Simulation summary

With DFT (PBEsol), we obtain for RbCeS2 [R-3m, no. 166] (+2.4% strain applied along the [1-100] axis) (remark: without LO-TO splitting) a highest Γ-point phonon frequency of 238 cm⁻¹. Calculations on Ag2ZnSiS3Se [Cm, no. 8] with hybrid DFT (HSE06) yield a calculated lowest direct bandgap of 2.117 eV.